## clean Cu(111) vs. a-Si₃N₄, σ(NH₂) = 4.3 nm⁻², σ(NH) = 4.3 nm⁻², initial uptake of tetrakis(tert-butoxo)hafnium after the inhibitor acetylacetone (enol) (100 Pa; a layer with a one-molecule gap in each cell wherever it stays), P_prec = 10 Pa
transition-state theory on rev-vdW-DF2//r2SCAN+rVV10 (no better than guessing on published processes) results
remark: this method missed its lab check on sticking probabilities; first steps on ideal surfaces, not a film's selectivity; one patch of a glass that a learned potential made; the slab has a lower form; this approach missed its lab check on selectivity; uptake on Cu(111) may be too high
log10 uptake rate on Cu(111) minus log10 uptake rate on Si₃N₄ at 150 °C: -2.0